We ran ωB97M-V//ωB97X-D3(BJ) on the gas-phase dissociation Co(MeCp)(CO) → Co(MeCp) + CO (remark: not checked against measurements; far from the other functionals) and found that its bond dissociation energy D_0 is 1.82 eV.
We ran ωB97M-V//ωB97X-D3(BJ) on the gas-phase dissociation MoEtCl4 → MoCl4 + C2H5 (remark: not checked against measurements) and found that its bond dissociation energy D_0 is 0.88 eV.
When the band of the Si-O stretch of OH bonded to Hf and Si (mixed with the motion of the slab's own bonds; one mode per cell) at the reacting site after the step Hf-O-H* + ZrCl4 → Hf-O-ZrCl3* + HCl (earlier: HfCl4 binds at O-H and loses Cl as HCl, then H2O replaces the grafted group's Cl with OH, releasing HCl (three times)) on α-cristobalite SiO2(101) with a single-silanol density of 4.9 nm⁻² (1.6 nm² cell) is calculated with r²SCAN+rVV10 (remark: the product may have lower forms; less sure, as it couples to atoms that were held), the contrib. of named motion to band is 58 %.
When a C atom (in C5H9O2; bonded to H and 2 C) of reacted acetylacetone (enol) (turned into C5H9O2 (with H from the slab, on Si)) on Si0.5Ge0.5(100)(2×1) surface with one hydrogen atom bonded to each end of every dimer (coverage 0.82 per nm²) is calculated with r²SCAN on r²SCAN+rVV10 geometries (remark: one random arrangement of the alloy; other products may be lower), the ground-state q_Bader(C) is -0.15 e, the q_Bader(C) with the core hole (hole charge included) is -1.25 e and the core-hole-induced increase in the adsorbate's Bader electron count (overestimates CT) is 0.12.
When the aqueous conversion of [Zn(C2O4)(H2O)4] (octahedral, singlet, ligand bound by 2 carboxyl O) to [Zn(C2O4)(H2O)2] (tetrahedral, singlet, ligand bound by 2 carboxyl O) (balanced by liquid water; ligand, in any protonation state: oxalate) is calculated with PBE0-D3(BJ)/SMD//B3LYP-D4 with no outer waters (remark: not checked against measurements), the ΔG° at 25 °C is 15.4 kJ/mol.
We ran r²SCAN with semicore states on an O atom (bonded to 3 In and 1 Ga at 2.11 to 2.19 Å) in amorphous InGaZnO4 (a-InGaZnO4) (defect-free, quenched sample 6) (remark: such values missed their lab check; a learned potential made the glass) and found that its NQCC C_Q for ¹⁷O is 1.45 MHz.
We ran PBEsol ΔSCF on r²SCAN+rVV10 geometries on a surface Si atom (bonded to Si and 2 Ti, and to F and Mo of the adsorbate; 0.6 Å above the adsorbate-free surface's top heavy atom) beside intact adsorbed MoF6 on bare (001) surface of C54-TiSi2 (coverage 0.64 per nm²) (remark: its lab check passed, but had no case like this; the thin slab distorts; the surface is metastable, as it has a lower form; partly dissociated, with a bond stretched by over 18%; at best metastable, as a reacted form is lower; a bond of the surface opens) and found that its Si 2p3/2 core-electron binding energy (CEBE) from EF on a scale anchored to one measured line is 100.00 eV and its Si 2p3/2 chemical shift referenced to the substrate's own Si 2p3/2 line is 0.85 eV.
We ran r²SCAN on Sr-doped polar orthorhombic ZrO2 (Pca2₁) with Sr on 3.12% of cation sites and charge-compensating vacancies on 1.56% of O sites ((111) film at -1% biaxial strain, one quasi-random Zr31SrO63 cell, uniform polarization reversal with oxygen crossing the cation planes, through Pbcm) (remark: the same calculation in r2SCAN+rVV10 missed its lab check; real films switch at far lower fields) and found that its intrinsic coercive field from max. dE/dP along the path, forward switching is 15.5 MV/cm and its intrinsic switching field from the maximum slope of the energy path, backward is 15.2 MV/cm.
When the reaction O-H* + Ru(tmm)(CO)3 → O-Ru(CO)3(tmm·H)* (Ru(tmm)(CO)3 = tricarbonyl(trimethylenemethane)ruthenium) on monoclinic ZrO2(-111), hydroxylated (4.5 bridging OH per nm²) (1.33 nm² cell) is calculated with ωB97M-V//r²SCAN+rVV10 (remark: r2SCAN+rVV10 missed its lab check on barriers; a lower path may exist), the surface reaction barrier starting from the adsorbed state is 1.27 eV and the transition-state level, with the zero of energy at the separated reactants is 0.44 eV.
We ran scalar-relativistic LDA on a pair of neutral Mo atoms in vacuum (lowest electronic state found, classical scattering by the repulsive part of the potential, by centre-of-mass energy) (remark: not checked against measurements) and found that its diffusion cross section at 100 eV is 4.28 Å², its diffusion cross section at 300 eV is 2.94 Å², its diffusion cross section at 1000 eV is 1.73 Å² and its diffusion cross section at 3000 eV is 0.914 Å².
When the Ar interstitial in wurtzite aluminum nitride (space group P6_3mc) is calculated with DD-RSH-CAM, the dNN(Ar–Al) at q = +2 is 2.28 Å, the dNN(Ar–N) at q = +1 is 2.03 Å and the dNN(Ar–Al) at q = 0 is 2.06 Å.
We ran r²SCAN with HSE06 band edges on Ba incorporated on the Si sublattice in beta-silicon carbide (in the growth that favours it most, with chemical potentials relative to the elements of -0.53 eV for Ba and -0.52 eV for Si) (remark: not converged with the cell's size; the defect may not keep this charge in a larger cell; an unsure finite-size correction; not checked against measurements) and found that its defect formation energy of the +3 charge state for EF at the valence band edge is 8.11 eV.
When a 2-atom Nb cluster on monolayer WSe2 (unreacted with the surface) is calculated with GGA-PBEsol (remark: the same calculation in r2SCAN+rVV10 missed its lab check), the energy of the heaped or upright form less the flat-lying form is 0.53 eV.
When Si3Ge (P-4m2) doped with aluminum to 7.5×10²⁰ cm⁻³ (6.25% of the germanium sites) (ordered alloy, periodic array of neutral dopants, at the undoped r2SCAN lattice, no spin-orbit coupling) is calculated with r²SCAN (remark: not checked against measurements), the energy of the conduction valley at 0.33 of the way from Γ to Z relative to the band edge (undoped host) is 0.189 eV and the change on doping in the energy of the conduction valley at 0.33 of the way from Γ to Z relative to the band edge is -0.024 eV.
We ran HSE06 on r²SCAN geometries on an In atom (bonded to 5 O; to 6 O without the defect; 2.45 Å from the defect) at an O vacancy (charge +2; the missing O was bonded to 3 In and 1 Zn; nearest metals In at 2.5 Å, In at 2.5 Å, In at 2.6 Å, Zn at 2.7 Å and In at 3.3 Å) in amorphous indium gallium zinc oxide with an atomic ratio of In:Ga:Zn = 10:1:1 (remark: such values missed their lab check, which had only other elements; a learned potential made the glass) and found that its ¹¹⁵In NQCC (C_Q) is 294 MHz.
When a suspended (10-10)-oriented film, 0.94 nm in thickness, of ruthenium (space group P6_3/mmc) (8 atomic layers, both faces Ru-terminated and cut 0.78 Å above the next layer) is calculated with r²SCAN (remark: magnetic here, unlike the bulk, perhaps spuriously; functionals differ widely on its moments), the N(EF) is 1.03 states/(eV atom).
We ran TASK on near-interface Zn_Hf in an a-HfO2/a-InGaZn4O7 stack (4.7 Å into the amorphous HfO2 from interface 1, at a site bonded to 7 O) (remark: one site in one model; its depth differs with its charge; the same calculation in HSE06 missed its lab check) and found that its Fermi level above the amorphous InGaZn4O7 VBM at which charge states 0 and -2 have equal formation energy is 0.64 eV.
When Zr incorporated on the Mo sublattice in molybdenite (molybdenum disulfide) (space group P6_3/mmc) (with the pure elements as reservoirs) is calculated with HSE (remark: a hybrid suits this metal reservoir poorly; not checked against measurements), the ΔHf (EF = E_VBM + Eg/2) is -1.17 eV, the favoured charge state with the Fermi energy at the middle of the band gap is -1 e, the defect formation energy of the 0 charge state for EF at the valence band edge is -0.67 eV, the defect formation energy of the -1 charge state for EF at the valence band edge is -0.45 eV and the defect formation energy of the -2 charge state for EF at the valence band edge is 0.28 eV.
When the H interstitial neighboring the H interstitial in disilicon dinitride oxide (space group Cmc2_1) (charge +1, spin 1/2, about C1 symmetry, nucleus: Si with 1 O at 1.62 Å and 3 N at 1.72 to 1.73 Å, 2.72 Å from the atom with the most spin) is calculated with PBEsol on HSE06 geometries (remark: this charge is never the stable one; the isotropic part lacks core polarization), the ²⁹Si Fermi contact term is -0.61 MHz and the A_dip(²⁹Si) (A∥ = A_iso + 2A_dip) is -0.65 MHz.
When an O atom (bonded to 3 Ga; 3.53 Å from the defect) at an O vacancy (charge +2; the missing O was bonded to 3 Ga; nearest metals Ga at 2.1 Å, Ga at 2.4 Å, Ga at 3.0 Å, Ga at 3.2 Å and Ga at 3.5 Å) in amorphous Ga2O3 (a-Ga2O3) is calculated with LAK on r²SCAN geometries (remark: such values missed their lab check; a learned potential made the glass; the structure isn't a minimum in HSE06; includes a lasting rearrangement of the glass), the NQCC C_Q for ¹⁷O is 6.42 MHz.
We ran optB88-vdW//rev-vdW-DF2 on the reaction COH* → CO* + H* on Al-terminated γ-TiAl(110) (remark: the same calculation in rev-vdW-DF2 missed its lab check) and found that its activation energy from the adsorbed reactant is 0.73 eV.
We ran optB88-vdW//r²SCAN+rVV10 on the reaction Zr(NMe2)4 → ZrC8H24N4(H)* (in which the surface's O-H bond parts, with what it took from the surface in brackets; Zr(NMe2)4 = tetrakis(dimethylamido)zirconium) on a-HfO2 (6.7 OH/nm²) (1.19 nm² cell) (remark: not checked against measurements; one patch of a glass that a learned potential made) and found that its final-state energy with products adsorbed, relative to reactants at infinite separation is -2.90 eV.
When B incorporated on the Mg sublattice in magnesium oxide (space group Fm-3m) (in its lowest form at each charge) is calculated with HSE (remark: not checked against measurements), the E(0/1-) - E_VBM is 6.23 eV, the ∂(ε(0/-1) − E_VBM)/∂P is 52 meV/GPa and the linear pressure coefficient of E_CBM − ε(0/-1) is 13 meV/GPa.
We ran LAK on r²SCAN geometries on an O vacancy holding one H (charge 0; as H on metal; the missing O was bonded to 2 Ga and 2 Zn; nearest metals Zn at 1.8 Å, Ga at 1.9 Å, Zn at 2.2 Å, Ga at 2.3 Å and Ga at 3.2 Å) in a-Ga-Zn-O (cation ratio Ga:Zn = 5:1) (remark: not checked against measurements; a learned potential made the glass; this form is never the stable one in HSE06) and found that its standard deviation of the full EPR spectrum due to In, Ga and H hyperfine splittings is 66.7 mT, its rms EPR linewidth ΔB_rms (whole pattern, In, Ga and H hyperfine structure, top-contributing nucleus left out) is 16.0 mT and its spin participation ratio (as a fraction of a cell of about 170 atoms) is 0.041.